DFT results

[PET-MAD-S 1.6+D3(BJ) (machine-learned potential)] InSiS₃ (P-31m, #162), +0.5% biaxial strain parallel to (0001): volume = 21.7 Å³ per atom
[DFT (PBEsol)] defect chalcopyrite ZnGa₂S₄: volume = 20.3 Å³ per atom
[DFT (PBEsol)] ZrTaIr₆ (P4/mmm, #123): volume = 14.9 Å³ per atom
[rVV10] CdI2-type HfTe₂, 0.5 GPa: volume = 31.0 Å³ per atom
[PBEsol+D3(BJ)] RbSrCaO₆I (R3, #146), 10 GPa: volume = 13.8 Å³ per atom
[GFN1-xTB (tight binding)] Ga₂Al₂As₃Sb (C2, #5), -2% biaxial strain parallel to (001): volume = 23.4 Å³ per atom
[rVV10] Ta₂CdCl₆ (C2/m, #12): volume = 24.1 Å³ per atom
[r²SCAN+D3(BJ)] Sb₄Se₃ (R-3m, #166), +2% uniaxial deformation along [1-100]: volume = 28.5 Å³ per atom
[r2SCAN meta-GGA] AlLaCu (P4/nmm): volume = 21.2 Å³ per atom
[r2SCAN meta-GGA] Zr₂ZnIn (Cmmm, #65): volume = 20.3 Å³ per atom
[PET-MAD-S 1.6 (machine-learned potential)] InAlPAs (Pmm2, #25): volume = 24.2 Å³ per atom
[GFN1-xTB (tight binding)] NbS₂ (R-3m, #166), -1% biaxial strain parallel to (0001): volume = 15.8 Å³ per atom